| compound | space group | system | theory | remark | result |
|---|---|---|---|---|---|
| Sr-Co-Ga compound SrCo2Ga3 | Cmcm, no. 63 | Ni at the Co position, 1 out of 8 | r2SCAN | - | density of states within about 0.4 eV of the Fermi energy 0.646 states/eV per atom |
| titanium indium sulfide Ti3InS6 | P-3m1, no. 164 | As at the S position (site 1 of 3), 1 out of 18 | r2SCAN+SOC | - | density of states within about 0.4 eV of the Fermi energy 0.333 states/eV per atom |
| Sc-Zr-Pd compound ScZrPd6 | P4/mmm, no. 123 | - | PBEsol | doubtful: the average over energy may be far from the value at the Fermi level itself, and can even change the other way | density of states within about 0.4 eV of the Fermi energy 0.369 states/eV per atom |
| calcium palladium platinum germanide CaPdPtGe2 | I-4m2, no. 119 | neutral missing Ge atom, 25 atoms/cell | SOGGA | - | density of states within about 0.4 eV of the Fermi energy 0.437 states/eV per atom |
| Hf-Zr-Al compound HfZr5Al6 | Ima2, no. 46 | pair in the far arrangement | r2SCAN | - | density of states within about 0.4 eV of the Fermi energy 0.688 states/eV per atom; pair interaction energy E_int (negative values indicate attraction) 0.002 eV |
| titanium gallium silicide Ti6GaSi | P-6m2, no. 187 | neutral missing Ti atom (site 2 of 2), 24 atoms/cell | r2SCAN-L | - | density of states within about 0.4 eV of the Fermi energy 1.064 states/eV per atom |
| Sc-Ag-Bi compound Sc6Ag5Bi | C2/m, no. 12 | - | HSE06 | - | density of states within about 0.4 eV of the Fermi energy 0.577 states/eV per atom |
| Sr-Pt-Al compound SrPtAl2 | R-3m, no. 166 | neutral missing Sr atom, 32 atoms/cell | PBEsol | - | density of states within about 0.4 eV of the Fermi energy 0.517 states/eV per atom |
| niobium carbide Nb2C | P-3m1, no. 164 | Ag at the Nb position, 1 out of 18 | vdW-DF3-opt1 | - | density of states within about 0.4 eV of the Fermi energy 0.478 states/eV per atom |
| Mg-Pd-Zn compound Mg6Pd2Zn | P-3m1, no. 164 | Sn at the Mg position (next to 3 Mg, 3 Pd and 1 Zn), 1 out of 24 | r2SCAN+SOC | - | density of states within about 0.4 eV of the Fermi energy 0.284 states/eV per atom |
| D024 TiPt3 | P63/mmc | Sc substituting for Pt (site 1 of 2), 1 in 24 | PBEsol | - | density of states within about 0.4 eV of the Fermi energy 0.588 states/eV per atom |
| AlB3P4 | R3m, no. 160 | neutral missing B atom (site 2 of 3), 32 atoms/cell | PBEsol | - | density of states within about 0.4 eV of the Fermi energy 0.202 states/eV per atom |
| TaNbCo4 | P-6m2 | neutral Ta vacancy, 36-atom cell | r2SCAN+rVV10 | - | density of states within about 0.4 eV of the Fermi energy 1.134 states/eV per atom; degree of spin polarisation around E_F -18.97 %; total magnetic moment per cell 40.17 Bohr magnetons; maximum spin magnetic moment on a single atom 1.752 Bohr magnetons |
| Ca3Pd9B2Ge | P-3, no. 147 | - | r2SCAN | - | density of states within about 0.4 eV of the Fermi energy 0.321 states/eV per atom |
| η2-AlCu | C2/m | Hg substituting for Al (next to 5 Al and 6 Cu), 1 in 15 | r2SCAN+SOC | - | density of states within about 0.4 eV of the Fermi energy 0.191 states/eV per atom |
| SrLaGa2 | P-1 | In substituting for Ga (8-fold site), 1 in 16 | HISS | - | density of states within about 0.4 eV of the Fermi energy 0.518 states/eV per atom |
| NbW3Al2N6 | P1 | neutral C interstitial, 36-atom cell | HSE12s | - | density of states within about 0.4 eV of the Fermi energy 0.166 states/eV per atom |
| hafnium telluride Hf3Te2 | I4/mmm, no. 139 | Mn at the Hf position (10-fold site), 1 out of 15 | rev-vdW-DF2 | - | density of states within about 0.4 eV of the Fermi energy 0.591 states/eV per atom; degree of spin polarisation around E_F 5.62 %; total magnetic moment per cell 0.988 Bohr magnetons; maximum spin magnetic moment on a single atom 1.949 Bohr magnetons |
| WSnS4 | - | Cr substituting for Sn in a sheet, 1 in 6 | HSE06 | doubtful | density of states within about 0.4 eV of the Fermi energy 0.150 states/eV per atom |
| Hf2Si | I4/mcm | Pd substituting for Si, 1 in 8 | rMS-RPBEl | - | density of states within about 0.4 eV of the Fermi energy 0.640 states/eV per atom |
| Ti-Rh compound Ti4Rh3 | R-3, no. 148 | neutral Ti antisite on the Rh site, 28 atoms/cell | TM | - | density of states within about 0.4 eV of the Fermi energy 1.024 states/eV per atom |
| Ba2Cu4Zn5 | C2/m | Pt substituting for Cu (next to 2 Cu and 4 Zn), 25% Pt | LDA | - | density of states within about 0.4 eV of the Fermi energy 0.425 states/eV per atom |
| Sr2Ga2Ge | C2/m | neutral Sr interstitial, 30-atom cell | r2SCAN | - | density of states within about 0.4 eV of the Fermi energy 0.330 states/eV per atom |
| Pd-Al compound PdAl5 | I4/mcm, no. 140 | Ga at the Al position (9-fold site), 1 out of 40 | PBEsol | - | density of states within about 0.4 eV of the Fermi energy 0.275 states/eV per atom |
| 2H-TaS2 | - | Te at the S position, 1 out of 16 | HSE06+D3(BJ) | doubtful: the cells may differ in a second way, such as a distortion that only some of them made, so their differences needn't come from the stated change | density of states within about 0.4 eV of the Fermi energy 0.414 states/eV per atom |
| tungsten silicide W2Si | Fddd, no. 70 | - | N12 | - | density of states within about 0.4 eV of the Fermi energy 0.519 states/eV per atom |
| L21 Co2MnGa | - | Bi at the Co position, 1 out of 16 | r2SCAN | - | density of states within about 0.4 eV of the Fermi energy 0.630 states/eV per atom; degree of spin polarisation around E_F -1.19 %; total magnetic moment per cell 40.21 Bohr magnetons; maximum spin magnetic moment on a single atom 3.238 Bohr magnetons |
| potassium zirconium telluride KZrTe2 | R3m, no. 160 | - | r2SCAN+SOC | - | density of states within about 0.4 eV of the Fermi energy 0.542 states/eV per atom |
| D03-ordered Fe3Al | - | Ru at the Fe position (next to 8 Fe), 1 out of 24 | r2SCAN+rVV10 | - | density of states within about 0.4 eV of the Fermi energy 0.764 states/eV per atom; degree of spin polarisation around E_F -55.14 %; total magnetic moment per cell 58.98 Bohr magnetons; maximum spin magnetic moment on a single atom 2.707 Bohr magnetons |
| In7N3P3As | Cm, no. 8 | Si at the In position (site 1 of 7), 14.3% Si doping | LDA | - | density of states within about 0.4 eV of the Fermi energy 0.177 states/eV per atom |
| CaZn | R-3m | - | PBEsol | - | density of states within about 0.4 eV of the Fermi energy 0.743 states/eV per atom |
| molybdenum phosphide MoP | P3m1, no. 156 | Au at the Mo position, 1 out of 18 | r2SCAN+SOC | - | density of states within about 0.4 eV of the Fermi energy 0.361 states/eV per atom |